tetragonal Bi₃Ba₇O₂(101) surface [I4/mmm], outermost layer a half-occupied layer of Ba, subsurface BaO | r2SCAN+rVV10 | surface relaxation Δz of the outer Ba atoms (relative to the slab center, outward positive): -0.05 Å
tetragonal CrNb₄Si₃(101) surface [I4/mcm], outermost layer Nb, subsurface Si | r2SCAN meta-GGA | magnetization integrated within the sphere around each topmost Cr atom: 3.15 Bohr magnetons
orthorhombic TaLiO₃(011) surface [Pnma], outermost layer O, subsurface a half-occupied layer of Li and TaO | r2SCAN meta-GGA | mean in-plane tensile surface stress: -2.9 N/m
orthorhombic ZnCs₂Br₄(100) surface [Pnma], outermost layer Cs, subsurface 2 Br, Br, Zn and Cs, from the bulk band edges | HSE06 hybrid DFT | ionization potential: 7.08 eV
tetragonal ordered Mg₀.₄Cd₀.₆Se [I4̄m2], point defect V_Mg | r2SCAN+rVV10 with HSE06 band edges | unpaired electron count at charge +2: 0.00 | unpaired electron count at charge -1: 1 | unpaired electron count at charge -2: 0.00
h-BN [P63/mmc], interstitial Al | r2SCAN+rVV10 with HSE06 band edges | PL FWHM (300 K, electron capture, initial charge +3): 0.65 eV
tetragonal ordered In₀.₇₅Ga₀.₂₅Sb(101) surface [I4̄2m], outermost layer a half-occupied layer of In, subsurface Sb, from the bulk band edges | r2SCAN+rVV10 | electron affinity χ: 4.36 eV
hexagonal InPdTb(101̄0) surface [P6̄2m], outermost layer In, subsurface Pd and, on the other side, outermost layer InPdTb, subsurface In | r2SCAN meta-GGA | average surface energy of the two slab faces: 1.31 J/m^2 | directionally averaged mean tensile surface stress f: 1.1 N/m